Formula  Space group  Functional  Result  experiment
Sc$_5$MoTcC$_7$ (scandium molybdenum technetium carbide)  Amm2  r²SCAN  crystal density 4.82 g cm⁻³; E$_{coh}$ per atom 6.68 eV/atom; density of states at the Fermi energy 0.247 per eV per atom  -
NiCr$_2$O$_7$ (nickel chromium oxide)  Cmcm  r2SCAN+U  crystal density 2.88 g cm⁻³; E$_{compound}$ − E$_{competing}$ phases 22 meV atom⁻¹  -
Ge3N4  P31c  r²SCAN  crystal density 5.24 g cm⁻³; E$_{compound}$ − E$_{competing}$ phases -155 meV atom⁻¹; E$_{coh}$ per atom 4.56 eV/atom  density 5.25 g/cm³ (α)
Rb$_3$Tl$_4$Br$_7$ (rubidium thallium bromide)  Cmmm  r2SCAN+rVV10  crystal density 6.03 g cm⁻³; E$_{compound}$ − E$_{competing}$ phases 2 meV atom⁻¹; E$_{coh}$ per atom 2.97 eV/atom  -
intermetallic CoNi$_4$Be$_8$  I4/mmm  r²SCAN  crystal density 5.50 g cm⁻³; E$_{compound}$ − E$_{competing}$ phases 34 meV atom⁻¹; E$_{coh}$ per atom 4.47 eV/atom; density of states at the Fermi energy 0.29 per eV per atom  -
GdTiMoO6  P21/m  r2SCAN+U  crystal density 6.18 g cm⁻³; E$_{compound}$ − E$_{competing}$ phases 15 meV atom⁻¹  -
SrAgSF  P4/nmm  r²SCAN  crystal density 5.44 g cm⁻³; E$_{compound}$ − E$_{competing}$ phases -16 meV atom⁻¹  -
intermetallic K$_2$InGaSn$_4$  P2$_1$2$_1$2$_1$  r2SCAN+rVV10  crystal density 5.09 g cm⁻³; E$_{compound}$ − E$_{competing}$ phases -12 meV atom⁻¹; E$_{coh}$ per atom 2.95 eV/atom  -
BiO2  Fm-3m  r²SCAN  crystal density 9.89 g cm⁻³; E$_{compound}$ − E$_{competing}$ phases 190 meV atom⁻¹; E$_{coh}$ per atom 3.57 eV/atom; density of states at the Fermi energy 0.68 per eV per atom  -
Sc$_2$ZrCdB$_4$ (scandium zirconium cadmium boride)  P$\bar{6}$m2  r²SCAN  crystal density 5.27 g cm⁻³; E$_{compound}$ − E$_{competing}$ phases 51 meV atom⁻¹; E$_{coh}$ per atom 5.71 eV/atom; density of states at the Fermi energy 0.49 per eV per atom  -
Li$_3$LaSb$_2$ (lithium lanthanum antimonide)  P$\bar{3}$m1  r²SCAN  crystal density 4.80 g cm⁻³; E$_{compound}$ − E$_{competing}$ phases -29 meV atom⁻¹; E$_{coh}$ per atom 3.33 eV/atom  -
Ca2Pb  Pnma  r²SCAN  crystal density 4.88 g cm⁻³; E$_{compound}$ − E$_{competing}$ phases -88 meV atom⁻¹; E$_{coh}$ per atom 3.05 eV/atom  -
LuBiS$_3$ (lutetium bismuth sulfide)  Pnma  r²SCAN  crystal density 6.59 g cm⁻³; E$_{compound}$ − E$_{competing}$ phases 24 meV atom⁻¹; E$_{coh}$ per atom 4.45 eV/atom  -
AuIn$_4$Te$_2$ (gold indium telluride)  P$\bar{3}$m1  r2SCAN+rVV10  crystal density 7.63 g cm⁻³; E$_{coh}$ per atom 3.00 eV/atom; density of states at the Fermi energy 0.451 per eV per atom  -
V$_2$Se (vanadium selenide)  P4/nmm  r2SCAN+rVV10  crystal density 6.30 g cm⁻³; E$_{compound}$ − E$_{competing}$ phases 172 meV atom⁻¹; E$_{coh}$ per atom 4.73 eV/atom; density of states at the Fermi energy 0.51 per eV per atom  -
ScGeTe  P4/nmm  r²SCAN  crystal density 6.09 g cm⁻³; E$_{compound}$ − E$_{competing}$ phases 143 meV atom⁻¹; E$_{coh}$ per atom 4.25 eV/atom; density of states at the Fermi energy 0.48 per eV per atom  -
half-Heusler LuNiSb  F-43m  r²SCAN  crystal density 9.79 g cm⁻³; E$_{compound}$ − E$_{competing}$ phases -149 meV atom⁻¹; E$_{coh}$ per atom 4.80 eV/atom  -
Sn$_4$Sb$_2$Te  R$\bar{3}$m  optB86b-vdW  crystal density 6.62 g cm⁻³; E$_{compound}$ − E$_{competing}$ phases 12 meV atom⁻¹; density of states at the Fermi energy 0.24 per eV per atom  -
SrAl2O4  P21  r²SCAN  crystal density 3.56 g cm⁻³; E$_{compound}$ − E$_{competing}$ phases -7 meV atom⁻¹; E$_{coh}$ per atom 6.23 eV/atom  -
HgBiSb (mercury bismuth antimonide)  Cm  r2SCAN+rVV10  crystal density 9.71 g cm⁻³; E$_{compound}$ − E$_{competing}$ phases 57 meV atom⁻¹; E$_{coh}$ per atom 1.96 eV/atom; density of states at the Fermi energy 0.29 per eV per atom  -
Cs2Si2Te2Se3  P213  r2SCAN+rVV10  crystal density 3.86 g cm⁻³; E$_{compound}$ − E$_{competing}$ phases 37 meV atom⁻¹; E$_{coh}$ per atom 3.51 eV/atom  -
V$_5$MoN$_6$ (vanadium molybdenum nitride)  P$\bar{6}$2m  r²SCAN  crystal density 6.87 g cm⁻³; E$_{compound}$ − E$_{competing}$ phases -11 meV atom⁻¹; E$_{coh}$ per atom 6.04 eV/atom; density of states at the Fermi energy 0.18 per eV per atom  -
Zr$_4$Si$_7$ (zirconium silicide)  P$\bar{4}$m2  r²SCAN  crystal density 5.01 g cm⁻³; E$_{compound}$ − E$_{competing}$ phases 2 meV atom⁻¹; E$_{coh}$ per atom 5.75 eV/atom; density of states at the Fermi energy 0.24 per eV per atom  -
alpha-As2Te3  C2/m  rev-vdW-DF2  crystal density 6.15 g cm⁻³; E$_{compound}$ − E$_{competing}$ phases -11 meV atom⁻¹  density 6.25 g/cm³ (monoclinic)
CaLa(O$_2$)$_2$F  Cm  r²SCAN  crystal density 4.73 g cm⁻³; E$_{compound}$ − E$_{competing}$ phases 103 meV atom⁻¹; E$_{coh}$ per atom 5.23 eV/atom  -
Fe$_2$VO$_5$ (iron vanadium oxide)  C2/c  r2SCAN+U  crystal density 4.90 g cm⁻³; E$_{compound}$ − E$_{competing}$ phases 30 meV atom⁻¹  -
TiW$_{18}$O$_{38}$ (titanium tungsten oxide)  C2  r2SCAN+U  crystal density 9.96 g cm⁻³; density of states at the Fermi energy 0.04 per eV per atom  -
Mn$_3$ScO$_6$ (manganese scandium oxide)  P$\bar{1}$  r²SCAN  crystal density 4.68 g cm⁻³; E$_{compound}$ − E$_{competing}$ phases 20 meV atom⁻¹; E$_{coh}$ per atom 5.59 eV/atom  -
intermetallic SrCa$_2$LaIr  P4/mmm  r²SCAN  crystal density 4.48 g cm⁻³; E$_{compound}$ − E$_{competing}$ phases 29 meV atom⁻¹; E$_{coh}$ per atom 3.73 eV/atom; density of states at the Fermi energy 0.71 per eV per atom  -
LiCa2Ga2N2H  I4/mmm  r²SCAN  crystal density 3.63 g cm⁻³; E$_{coh}$ per atom 3.60 eV/atom; density of states at the Fermi energy 0.106 per eV per atom  -
Cu$_2$HgO$_4$ (copper mercury oxide)  I4$_1$/a  r2SCAN+U  crystal density 8.38 g cm⁻³  -
La2Pd11Ga3Th4O10  Cmcm  r²SCAN  crystal density 9.66 g cm⁻³; E$_{compound}$ − E$_{competing}$ phases 52 meV atom⁻¹; E$_{coh}$ per atom 6.10 eV/atom; density of states at the Fermi energy 0.23 per eV per atom  -